Relaxed structures from a DFT study of Se on P's site in InAlP2 (P-4m2)

They can include metastable forms and reference structures, such as a clean host or a free molecule. Learned potentials proposed many of the starting structures, and made any amorphous part.

A periodic cell (Al12In12P23Se, charge +1), relaxed in r2SCAN:
48
Lattice="-4.0164 -8.0328 -5.6938 4.0164 -8.0328 5.6938 -8.0328 4.0164 5.6938" pbc="T T T"
Al -6.12 -6.027 -2.781
P -2.041 -12.053 -1.569
P -6.016 -8.042 -1.545
P -2.012 -8.045 -1.545
P -6.01 -4.011 -1.544
P -2.01 -4.004 -1.543
In -4.014 -8.026 0.01
In -8.016 -4.031 0.014
In -4.01 -4.025 0.016
Se 0.003 -14.06 1.532
P -4.017 -10.036 1.549
P -8.011 -2.008 1.538
P -0.006 -10.036 1.564
P -8.023 -6.034 1.554
P -4.01 -6.027 1.558
P -0.001 -6.026 1.555
P -4.021 -2.013 1.553
P -0.004 -2.012 1.562
Al -6.028 -10.037 2.83
Al -10.031 -6.022 2.832
Al -6.015 -6.019 2.845
Al -2.023 -2.011 2.846
Al -2.024 -10.04 2.85
Al -2.005 -6.024 2.851
Al -9.933 -2.008 2.92
Al -6.018 -2.01 2.859
P -5.984 -12.043 4.128
P -5.991 -8.037 4.134
P -2.005 -8.034 4.14
P 1.979 -8.032 4.126
P -6.026 -4.019 4.146
P -2.008 -4.015 4.138
P -6.025 0.003 4.144
In -8.034 -7.895 5.586
In -8.028 3.877 5.581
In -3.997 -8.02 5.701
In -0.013 -8.049 5.698
In -8.026 -4.008 5.698
In -4.015 -4.013 5.683
In -0.017 -4.003 5.696
In -8.024 -0.011 5.699
In -4.02 0.001 5.691
P -4.009 -6.014 7.242
P -0.01 -6.025 7.224
P -4.012 -2.008 7.235
Al -6.014 -6.029 8.525
Al -2.005 -6.031 8.537
Al -6.015 -2.009 8.518

A periodic cell (Al24In24P47Se, charge +1), relaxed in r2SCAN:
96
Lattice="0 8.0328 11.3876 8.0328 -12.0491 0 8.0328 12.0491 0" pbc="T T T"
In 4.04 -0.014 0.005
In 8.033 -0.001 0
In 12.028 -0.014 0.003
In 4.038 4.029 0.005
In 8.033 4.014 -0.001
In 12.028 4.03 0.004
Se 8.032 -10.04 1.53
P 12.044 -2.014 1.549
P 4.031 2.007 1.538
P 8.032 2.006 1.547
P 12.033 2.007 1.537
P 4.02 6.028 1.55
P 8.032 6.02 1.549
P 12.042 6.028 1.55
P 8.03 -6.017 1.562
P 4.019 -2.014 1.551
P 8.033 -2.007 1.552
P 8.03 10.033 1.561
Al 6.007 -6.022 2.845
Al 10.052 -6.021 2.844
Al 6.026 -2.01 2.848
Al 10.037 -2.01 2.848
Al 6.027 6.025 2.847
Al 10.034 6.024 2.848
Al 6.008 10.036 2.847
Al 10.051 10.036 2.845
Al 2.114 2.008 2.92
Al 6.035 2.008 2.852
Al 10.028 2.007 2.851
Al 13.95 2.007 2.918
P 6.024 -4.019 4.139
P 10.041 -4.019 4.139
P 2.005 -0.008 4.149
P 6.026 -0.001 4.14
P 10.041 -0.002 4.14
P 2.006 4.025 4.149
P 6.028 4.017 4.139
P 10.039 4.015 4.14
P 14.062 4.023 4.149
P 6.027 8.032 4.139
P 10.039 8.033 4.139
P 14.06 -0.008 4.15
In 8.032 -4.022 5.687
In 4.028 0 5.699
In 8.033 0.003 5.69
In 12.037 -0.001 5.7
In 4.03 4.019 5.697
In 8.033 4.019 5.695
In 12.037 4.019 5.695
In 4.018 8.031 5.687
In 8.033 8.032 5.693
In 12.047 8.03 5.688
In 8.033 12.052 5.712
In 8.034 16.062 5.711
P 8.032 -6.022 7.245
P 8.031 -2.013 7.234
P 4.013 2.01 7.24
P 8.032 2.007 7.242
P 12.05 2.011 7.239
P 4.02 6.025 7.238
P 8.032 6.025 7.242
P 12.043 6.023 7.238
P 4.018 10.036 7.239
P 8.031 10.037 7.244
P 12.045 10.038 7.237
P 8.031 14.057 7.251
Al 6.023 -2.01 8.518
Al 10.038 -2.01 8.518
Al 6.019 2.019 8.529
Al 10.043 2.018 8.528
Al 2.014 6.013 8.528
Al 6.025 6.023 8.538
Al 10.036 6.023 8.538
Al 14.047 6.013 8.528
Al 6.023 10.04 8.539
Al 10.038 10.04 8.538
Al 6.019 14.058 8.541
Al 10.041 14.058 8.54
P 5.991 -0.004 9.819
P 10.075 -0.005 9.819
P 2.01 4.016 9.835
P 6.025 4.016 9.835
P 10.042 4.015 9.834
P 14.057 4.016 9.836
P 2.042 8.034 9.821
P 6.031 8.031 9.831
P 10.036 8.032 9.831
P 14.026 8.034 9.82
P 6.03 12.049 9.831
P 10.036 12.049 9.83
In 8.032 0.156 11.268
In 8.034 19.928 11.269
In 4.017 4.017 11.383
In 8.034 4.034 11.383
In 12.048 4.016 11.383
In 8.033 16.048 11.383

A periodic cell (Al12In12P23Se, charge +1), relaxed in HSE06:
48
Lattice="-4.0164 -8.0328 -5.6938 4.0164 -8.0328 5.6938 -8.0328 4.0164 5.6938" pbc="T T T"
Al -6.129 -6.027 -2.774
P -2.035 -12.048 -1.568
P -6.023 -8.042 -1.542
P -2.009 -8.043 -1.539
P -6.018 -4.011 -1.541
P -2.007 -4.011 -1.54
In -4.016 -8.025 0.013
In -8.023 -4.024 0.016
In -4.011 -4.022 0.015
Se 0.002 -14.057 1.539
P -4.018 -10.04 1.544
P -8.025 -6.029 1.549
P -0.002 -6.024 1.55
P -8.011 -2.004 1.54
P -4.015 -2.009 1.547
P -0.007 -10.036 1.558
P -4.008 -6.023 1.552
P -0.002 -2.013 1.554
Al -6.027 -10.04 2.832
Al -2.023 -10.04 2.849
Al -10.032 -6.018 2.833
Al -6.013 -6.016 2.842
Al -2.018 -2.011 2.847
Al -2.005 -6.025 2.853
Al -9.929 -2.011 2.923
Al -6.012 -2.01 2.855
P -5.991 -12.048 4.129
P -5.996 -8.035 4.131
P -2.006 -8.036 4.143
P 1.986 -8.034 4.124
P -6.024 -4.018 4.146
P -2.01 -4.015 4.141
P -6.02 0.001 4.143
In -8.032 -7.889 5.581
In -8.028 3.873 5.58
In -4.001 -8.021 5.7
In -0.006 -8.046 5.695
In -8.021 -4.006 5.699
In -4.015 -4.015 5.689
In -0.013 -4.005 5.693
In -8.018 -0.011 5.697
In -4.021 -0.004 5.699
P -4.014 -6.019 7.24
P -0.01 -6.026 7.223
P -4.014 -2.012 7.238
Al -6.017 -6.034 8.527
Al -2.008 -6.034 8.534
Al -6.019 -2.008 8.522

A periodic cell (Al12In12P23Se, net moment 1 μB), relaxed in HSE06:
48
Lattice="-4.0164 -8.0328 -5.6938 4.0164 -8.0328 5.6938 -8.0328 4.0164 5.6938" pbc="T T T"
Al -6.133 -6.027 -2.781
P -2.032 -12.05 -1.568
P -6.025 -8.039 -1.543
P -2.009 -8.04 -1.54
P -6.024 -4.015 -1.542
P -2.01 -4.011 -1.54
In -4.017 -8.024 0.011
In -8.032 -4.024 0.012
In -4.015 -4.023 0.014
Se 0.004 -14.059 1.54
P -4.022 -10.041 1.544
P -8.03 -6.029 1.55
P -8.01 -2.006 1.54
P -4.016 -2.009 1.549
P -0.013 -10.029 1.566
P -4.008 -6.023 1.556
P -0.002 -6.024 1.551
P -0.003 -2.018 1.564
Al -6.032 -10.04 2.831
Al -10.031 -6.02 2.84
Al -6.021 -6.019 2.841
Al -2.019 -2.011 2.849
Al -2.029 -10.042 2.851
Al -2.003 -6.026 2.854
Al -9.925 -2.009 2.921
Al -6.016 -2.011 2.856
P -6.003 -12.049 4.124
P -6.006 -8.035 4.128
P -2.011 -8.036 4.145
P 1.984 -8.035 4.124
P -6.027 -4.02 4.144
P -2.012 -4.017 4.143
P -6.025 0.001 4.142
In -8.035 -7.874 5.591
In -8.033 3.857 5.587
In -4.011 -8.026 5.698
In -0.008 -8.043 5.695
In -8.023 -4.005 5.701
In -4.019 -4.016 5.689
In -0.011 -4.011 5.693
In -8.022 -0.01 5.699
In -4.025 -0.002 5.697
P -4.023 -6.02 7.239
P -0.017 -6.026 7.227
P -4.02 -2.011 7.237
Al -6.021 -6.033 8.532
Al -2.02 -6.033 8.534
Al -6.023 -2.009 8.525

A periodic cell (Al12In12P23Se, charge +1), relaxed in DD-RSH-CAM:
48
Lattice="-4.0164 -8.0328 -5.6938 4.0164 -8.0328 5.6938 -8.0328 4.0164 5.6938" pbc="T T T"
Al -6.12 -6.028 -2.78
P -2.041 -12.053 -1.575
P -6.016 -8.043 -1.55
P -2.012 -8.046 -1.55
P -6.01 -4.012 -1.55
P -2.01 -4.004 -1.548
In -4.013 -8.025 0.011
In -8.015 -4.031 0.015
In -4.008 -4.025 0.017
Se 0.002 -14.059 1.536
P -8.012 -2.007 1.542
P -4.018 -10.036 1.553
P -0.007 -10.035 1.568
P -8.024 -6.034 1.558
P -4.01 -6.026 1.562
P -0.001 -6.025 1.559
P -4.022 -2.012 1.557
P -0.004 -2.012 1.566
Al -6.028 -10.038 2.83
Al -10.031 -6.023 2.833
Al -6.015 -6.019 2.846
Al -2.023 -2.012 2.847
Al -2.024 -10.04 2.851
Al -2.006 -6.025 2.852
Al -9.934 -2.008 2.921
Al -6.018 -2.011 2.86
P -5.984 -12.043 4.122
P -5.991 -8.037 4.128
P -2.005 -8.035 4.134
P 1.978 -8.032 4.12
P -6.026 -4.02 4.14
P -2.008 -4.016 4.132
P -6.025 0.002 4.138
In -8.033 -7.894 5.587
In -8.026 3.878 5.582
In -3.996 -8.019 5.702
In -0.012 -8.049 5.7
In -8.025 -4.008 5.699
In -4.014 -4.012 5.684
In -0.016 -4.002 5.697
In -8.023 -0.011 5.7
In -4.019 0.001 5.692
P -4.01 -6.013 7.246
P -0.011 -6.024 7.228
P -4.012 -2.007 7.239
Al -6.014 -6.029 8.526
Al -2.006 -6.031 8.537
Al -6.015 -2.01 8.518

A periodic cell (Al12In12P23Se, net moment 1 μB), relaxed in DD-RSH-CAM:
48
Lattice="-4.0164 -8.0328 -5.6938 4.0164 -8.0328 5.6938 -8.0328 4.0164 5.6938" pbc="T T T"
Al -6.126 -6.03 -2.784
P -2.034 -12.054 -1.577
P -2.008 -8.04 -1.551
P -6.022 -8.04 -1.55
P -6.018 -4.017 -1.55
P -2.012 -4.008 -1.548
In -4.014 -8.023 0.01
In -8.028 -4.027 0.013
In -4.013 -4.027 0.017
Se 0.004 -14.058 1.532
P -8.014 -2.005 1.544
P -4.024 -10.038 1.552
P -0.014 -10.028 1.581
P -8.027 -6.032 1.56
P -4.01 -6.026 1.567
P -0.001 -6.024 1.559
P -4.02 -2.012 1.558
P -0.003 -2.02 1.581
Al -6.034 -10.042 2.83
Al -10.027 -6.022 2.843
Al -6.021 -6.021 2.845
Al -2.023 -2.01 2.849
Al -2.033 -10.043 2.852
Al -2.002 -6.025 2.851
Al -9.933 -2.007 2.917
Al -6.021 -2.009 2.856
P -6.001 -12.047 4.119
P -6.002 -8.039 4.121
P -2.008 -8.035 4.132
P 1.98 -8.032 4.119
P -6.029 -4.019 4.134
P -2.01 -4.016 4.132
P -6.029 0.004 4.133
In -8.035 -7.876 5.598
In -8.033 3.859 5.596
In -4.006 -8.024 5.697
In -0.011 -8.045 5.699
In -8.024 -4.008 5.701
In -4.018 -4.017 5.685
In -0.011 -4.009 5.694
In -8.024 -0.006 5.701
In -4.025 -0.001 5.694
P -4.023 -6.018 7.247
P -0.017 -6.025 7.232
P -4.019 -2.012 7.24
Al -6.02 -6.029 8.534
Al -2.018 -6.029 8.534
Al -6.021 -2.011 8.523
